samarium (0001) with a monoclinic molybdenum dioxide (010) overlayer
functional: r²SCAN+rVV10
ideal work of separation (W_sep): 3.35 J/m2
shortest nearest-neighbor distance across the interface: 2.24 angstrom
contact potential across the interface: 2.77 eV

Pnma CaZrO3(010) on Pbca PdS2(001)
functional: r²SCAN+rVV10 with HSE06 band edges
valence band offset E_v(CaZrO3) − E_v(PdS2): -1.58 eV
conduction band offset E_c(CaZrO3) − E_c(PdS2): 3.15 eV

yttrium phosphide (100)/hexagonal boron nitride (0001) stack
functional: r²SCAN+rVV10 with HSE06 band edges
remark: this method failed a lab check: a barrier's change between two metals on one substrate
Schottky barrier to the conduction band: 2.58 eV
Schottky barrier to the valence band: 2.93 eV

film of titanium nitride (001) on molybdenum disilicide (001) (molybdenum disilicide structure)
functional: r²SCAN+rVV10
separation work: 1.88 J/m2
min(W_sep, 2γ_metal): 1.88 J/m2
vertical distance across the interface: 2.32 angstrom

zinc germanium arsenide (100) with a nickel disilicide (110) overlayer
functional: r²SCAN+rVV10
shortest nearest-neighbor distance across the interface: 2.29 angstrom
interfacial dipole: 0.15 eV

monoclinic hafnium oxide (11-1) with a lanthanum oxyorthosilicate (010) overlayer
functional: r²SCAN+rVV10
ideal work of separation (W_sep): 1.13 J/m2
shortest nearest-neighbor distance across the interface: 1.96 angstrom
interfacial dipole: -1.29 eV

interface between a-Hf0.8Si0.2O2 and Si3Ge
functional: r²SCAN with hybrid band edges
remark: a learned potential made the glass; this method failed its lab check
conduction band offset (Hf0.8Si0.2O2 relative to Si3Ge): 2.032 eV
valence band offset (hole barrier): 3.651 eV

1L zirconium diselenide in contact with ruthenium (10-10)
functional: r²SCAN+rVV10 with HSE06 band edges
remark: the sheet didn't stay whole; this method failed a lab check: a barrier's change between two contacts, against spectra
Schottky barrier to the conduction band: 0.465 eV
Schottky barrier to the valence band: 0.577 eV

strontium sulfide (100) with a KLaO2 (10-14) overlayer
functional: r²SCAN+rVV10
ideal work of separation (W_sep): 0.42 J/m2
shortest nearest-neighbor distance across the interface: 2.52 angstrom
interfacial dipole: -0.94 eV

YInO3/PbTiO3 on PbTiO3(001)
functional: a dielectric-dependent hybrid+SOC
valence band offset E_v(YInO3) − E_v(PbTiO3): -0.933 eV
calculated energy gap of YInO3: 4.890 eV
calculated energy gap of PbTiO3: 2.467 eV

platinum monogermanide deposited on zinc telluride (001)
functional: r²SCAN with HSE06 band edges
remark: this method failed a lab check: a barrier's change between two contacts on one III–V crystal; this method failed a lab check: a barrier's change between two nitrides or other such compounds on Si or Ge
Schottky barrier to the conduction band: 1.20 eV
Schottky barrier to the valence band: 0.76 eV

interfacial bismuth impurity on silicon lattice sites, epitaxial CoSi2(111) on Si(111), type B, sheet concentration of 1.95×10¹⁴ atoms/cm²
functional: HSE06
remark: the contact is strongly strained; an idealized interface; the same calculation in r2SCAN failed its lab check
relative energy E_rel on an interior Si lattice site (main interface site taken as zero): 0.97 eV
E_rel (substitutional, Si atomic layer 3, main interface site = 0): 0.69 eV
energy at the substitutional site in the second Si atomic layer relative to the main interface site: 0.00 eV
energy difference ΔE (Si site in the bulk-like region of CoSi2 minus main interfacial site): 1.91 eV

S impurity on the N site at the Pt(311)/GaN(10-10) interface, sheet concentration of 0.67×10¹⁴ atoms/cm²
functional: r²SCAN
remark: an idealized interface; this method failed its lab check on Si and Ge
electron barrier change due to interface doping, Φ_Bn(doped) − Φ_Bn(clean): -0.15 eV

NiSi2(110) contact to Si(110) with indium substituted for silicon at the interface, sheet concentration of 1.59×10¹⁴ atoms/cm²
functional: HSE06
remark: an idealized interface; the same calculation in r2SCAN failed its lab check
solute segregation energy ΔE_seg referenced to a bulk-like site in Si: -1.29 eV
E_seg (relative to bulk NiSi2): -0.24 eV
site energy inside NiSi2 with respect to that inside Si: -1.06 eV
electron barrier change due to interface doping, Φ_Bn(doped) − Φ_Bn(clean): 0.05 eV

interface between Mo3Bi and a-Al2O3
functional: r²SCAN
remark: a learned potential made the glass; this method failed a lab check: effective work function on HfO₂
effective metal work function: 4.198 eV

GaS on ZrNI
functional: r²SCAN+rVV10 with HSE06 band edges
remark: this method failed a lab check: barrier for holes
valence band offset E_v(ZrNI) − E_v(GaS): 1.445 eV

lanthanum oxyorthosilicate (10-1) with a LaMg2 (110) overlayer
functional: r²SCAN+rVV10
remark: this method failed a lab check: work of separation
ideal work of separation (W_sep): 1.05 J/m2

film of antimony (0001) on C-terminated tungsten carbide (0001) (tungsten carbide structure)
functional: r²SCAN+rVV10
separation work: 1.65 J/m2
min(W_sep, 2γ_metal): 0.60 J/m2
contact angle (CA): 0 °
vertical distance across the interface: 1.69 angstrom

Cmce KO(110) on R3m BaTiO3(11-20)
functional: r²SCAN+rVV10 with HSE06 band edges
valence band offset E_v(KO) − E_v(BaTiO3): 1.38 eV
conduction band offset E_c(KO) − E_c(BaTiO3): 1.96 eV

Ca2Ga2O5 (010) with a titanium trialuminide (112) overlayer
functional: r²SCAN+rVV10
remark: this method failed a lab check: work of separation
ideal work of separation (W_sep): 1.80 J/m2

I41/amd TiO2(101) on Fd-3m Gd2Sn2O7(110)
functional: r²SCAN+rVV10
ideal work of separation (W_sep): 1.20 J/m2
shortest nearest-neighbor distance across the interface: 1.93 angstrom
interfacial dipole: 1.36 eV

arsenic (0001)/copper niobium selenide (110) stack
functional: r²SCAN+rVV10 with HSE06 band edges
remark: this method failed a lab check: a barrier's change between two metals on one substrate
Schottky barrier to the conduction band: 1.55 eV
Schottky barrier to the valence band: 0.60 eV

R-3m As(0001) on P-4m2 InGaSb2(100) [zincblende (110)]
functional: r²SCAN+rVV10
shortest nearest-neighbor distance across the interface: 3.23 angstrom
interfacial dipole: 0.10 eV

indium germanate (010) with an antimony telluride (0001) overlayer
functional: r²SCAN+rVV10
ideal work of separation (W_sep): 0.51 J/m2
shortest nearest-neighbor distance across the interface: 2.88 angstrom
interfacial dipole: -0.80 eV